DFT results

Crystal; Symmetry; Method; DOS near E_F (about ±0.2 eV) [states/eV per atom]; Average Fermi velocity [10⁵ m/s]
Ta2Si; P-3m1; WC; 0.413; 4.790